Simulation summary

TiN(001)/m-HfO2(010)/TiN(001) stack with 3.7 extra O atoms per nm², mean line of the regular Hf atoms 3 to 5.5 Å from the metal in the monoclinic HfO2(010) in a stack by LAK ΔSCF on r2SCAN geometries (remark: one small model of the interface; the oxide's binding energies are probably too high) → difference of the Hf 4f binding energy from that of gaseous HfF4 (the solid's counted from the Fermi level, and the gas's from the vacuum level) -8.18 eV